Formula	Case	Functional	Remark	Result
β-Si₃N₄(0001) (6.0 NH₂/nm², 6.0 NH/nm²)	surface N atom (bonded to Si, and to W of the adsorbate; accepting an H bond from N; level with the adsorbate-free surface's top heavy atom) beside the adsorbed product of the step N-WCl4* + N2H4 → N-WCl3(NHNH2)* + HCl (earlier: WCl5 binds at N-H and loses Cl as HCl), surface coverage 0.67 nm⁻²	r²SCAN ΔSCF on r²SCAN+rVV10 geometries	its lab check passed, but had no case like this; the product may have lower forms	N 1s BE (vs. E_vac of the adsorbate-free surface, one-point calibration to experiment) 400.46 eV; N 1s BE shift from the substrate signal 0.04 eV; N 1s initial-state shift vs. the substrate line 0.51 eV; final-state relaxation term in BE(N 1s) − BE(substrate N 1s) -0.47 eV
α-cristobalite SiO2(101) with 4.9 single silanols per nm²	band of the Si-O stretch of OH bonded to Si (mixed with the bend of OH bonded to Si; motion of the slab's own bonds; 6 modes per cell) at the reacting site before the step O-H* + SiMe3(NC4H8) → O-SiMe2(NC4H8)* + CH4, 1.6 nm² cell	r²SCAN+rVV10	not checked against measurements	IR intensity per cell with the field normal to the surface 470 km/mol
(10-14) MnCl₂ surface	reaction Mn(OiPr)* + Cl* → Mn vacancy + MnCl(OiPr)(g) at a top Mn atom (originally bonded to 5 Cl), A = 1.58 nm² per surface cell	r²SCAN+rVV10	not checked against measurements	desorption energy (E_des) of the etch product 3.13 eV
H–Ge(100)(2×1) with one Ge–H bond per dimer atom	C atom (in CH3; bonded to 3 H, and to Ge of the surface) of reacted InMe3 (split into C2H6In (on Ge) and CH3 (on Ge)), surface coverage 0.78 nm⁻²	r²SCAN+rVV10	other products may be lower	bonded C–H distance 1.09 Å; r(C_ads–Ge_surf) 1.98 Å; vertical position with respect to the top non-H surface atom prior to adsorption 1.8 Å
hydroxylated (-111)-oriented monoclinic HfO₂ surface with 2.3 × 10¹⁴ terminal and 2.3 × 10¹⁴ bridging OH per cm²	band of the W-O stretch of O bonded to three Hf and W (mixed with the symmetric Hf-O stretch of O bonded to three Hf and W; one mode per cell) at the reacting site after the step O-H* + WF6 → O-WF5* + HF, A_cell = 1.3 nm²	GGA-PBEsol	other bonds also changed, which the equation doesn't show; the product may have lower forms	average bond length for the stretching mode 1.992 Å
amorphous Ta₄N₅ with one added Bi atom	relaxed from the largest voids, site-averaged	r²SCAN	not checked against measurements; a learned potential made the glass; an estimate, as the glass settled further at some sites	solution energy relative to bulk Bi 2.29 eV
the gas-phase ion-pair formation e⁻ + TiCl3(NMe2) → TiCl2(NMe2)⁺ + Cl⁻ + e⁻	-	CCSD(T)//ωB97X-D3(BJ)	not checked against measurements; some of this molecule's thresholds have a large triples correction	thermochemical onset at 0 K 8.23 eV
bare Rh(111)	band of the N-H stretch of NH bonded to N and two Rh (one mode per cell) at the reacting site after the step N2H4 → NHNH2* + H* (N2H4 dissociates at a bond to H), 1.0 nm² cell	GGA-PBEsol	such values missed their lab check in r2SCAN+rVV10; the product may have lower forms	harmonic frequency ω 3330 1/cm
gaseous ZnCl(OEt)	name: chloro(ethoxo)zinc	binary-encounter-Bethe (BEB) theory on G0W0 levels//ωB97X-D3(BJ)	this method missed its lab check	total electron-impact ionization cross section at the peak 13.5 Å²
a-In–Ga–Zn–O with cation ratio In:Ga:Zn = 1:1:2	Zn atom (with a share of the trapped electrons; neighbours O at 1.95, 2.02 and 2.10 Å; nearest metal In at 2.69 Å; 1.61 Å from the defect) at an O vacancy (charge 0; the missing O was bonded to 2 In and 2 Zn; nearest metals Zn at 1.6 Å, In at 1.9 Å, In at 2.4 Å, Zn at 2.6 Å and Ga at 3.3 Å)	HSE06 ΔSCF on r²SCAN geometries	not checked against measurements; a learned potential made the glass	ΔE_B(Zn 2p) with respect to the pristine-film Zn average 0.03 eV
reaction [Ce(H₂O)₈]³⁺ + C₇H₅O₂⁻ ⇌ [Ce(C₇H₅O₂)(H₂O)₇]²⁺ + H₂O in aqueous solution	ligand, in any protonation state: benzoate	ωB97M-V/SMD//B3LYP-D4 with no outer waters	this method missed its lab check; the method's mean absolute error on like measurements is 9.3 log units	log10 K_assoc at T = 25 °C 6.8; standard Gibbs energy of reaction (Δ_rG°) at 25 °C -39.0 kJ/mol
a-In–Ga–Zn–O with cation ratio In:Ga:Zn = 10:1:1	Zn atom (bonded to 4 O at 1.92 to 2.02 Å), undefected host, quenched structure no. 6	HSE06 on r²SCAN geometries	such values missed their lab check; a learned potential made the glass	QCC C_Q for Zn-67 -18.4 MHz